DFT results

| Formula | System | Method | Remark | log10 θ_eq of the intact molecule at 250 °C, neglecting reactions |
|---|---|---|---|---|
| amorphous SiO2 with 4.1 OH per nm² | (cyclopentadienyl)trimethoxohafnium adsorbed, 1.45 nm² cell, gas at 10 Pa | transition-state theory on ωB97M-V//r²SCAN+rVV10 | not checked against measurements; one patch of a glass that a learned potential made; the slab has a lower form | -5.1 |